Computed values

Task: estimate the r²SCAN+rVV10 result for KBiCdO4 [P21/m].
Answer: density 5.89 g cm⁻³, E_hull (compound itself excluded from the hull) 26 meV atom⁻¹ and atomization energy per atom 3.62 eV per atom

Q: What does GGA-PBE give for ullmannite NiSbS?
A: The density is 6.67 g cm⁻³, the E_hull (compound itself excluded from the hull) is -20 meV atom⁻¹, the atomization energy per atom is 3.82 eV per atom and the DOS at the Fermi level is 0.45 per eV per atom.
Experimentally, NiSbS (P213) has a density of 6.65 g/cm³ (ullmannite).

Q: What does r²SCAN give for L10 CuAu [P4/mmm, no. 123]?
A: The density is 14.89 g cm⁻³, the E_hull (compound itself excluded from the hull) is -8 meV atom⁻¹, the atomization energy per atom is 3.71 eV per atom and the DOS at the Fermi level is 0.28 per eV per atom.
In experiments on CuAu (tetra-auricupride, P4/mmm), the density is 15.03 g/cm³.

Q: What does r²SCAN give for α-Li3AlH6?
A: The density is 1.03 g cm⁻³, the E_hull (compound itself excluded from the hull) is -22 meV atom⁻¹ and the atomization energy per atom is 2.57 eV per atom.
Measurements on it find a density of 1.02 g/cm³.

Q: What does GGA-PBE give for CdTe [P4/nmm, no. 129]?
A: The density is 5.56 g cm⁻³ and the atomization energy per atom is 1.92 eV per atom.
When CdTe (cubic, F-43m) is measured, the density is 5.86 g/cm³. When CdTe (β, F-43m) is measured, the cohesive energy is 2.08 eV per atom (298 K).

Q: What does r²SCAN give for PtSiS [P213]?
A: The density is 8.65 g cm⁻³, the E_hull (compound itself excluded from the hull) is 36 meV atom⁻¹ and the atomization energy per atom is 5.23 eV per atom.

Q: What does r²SCAN+U give for CaNiF5 [C2/m]?
A: The density is 3.50 g cm⁻³ and the E_hull (compound itself excluded from the hull) is 26 meV atom⁻¹.

Q: What does r²SCAN give for Rb2NiF5 [P4/mmm, no. 123]?
A: The density is 3.75 g cm⁻³, the E_hull (compound itself excluded from the hull) is -17 meV atom⁻¹ and the atomization energy per atom is 3.93 eV per atom.